Simulation summary

| formula | system | theory | remark | mean length of the O-Ta bonds to the surface [Å] | mean Bader charge of a molecule's largest adsorbed fragment [e] | change in the cell's dipole moment from the uninhibited surface (positive if its positive end points outward) [e Å] |
|---|---|---|---|---|---|---|
| amorphous Ta2O5 surface with an OH density of 4.7 nm⁻² | full inhibitor layer of ethanol (bound by EtOH + OH* → C2H5O* + H2O), 1.27 nm² cell, 4.7 molecules per nm² | r2SCAN+rVV10 | one patch of a glass that a learned potential made; the slab has a lower form | 2.02 | -0.59 | 0.45 |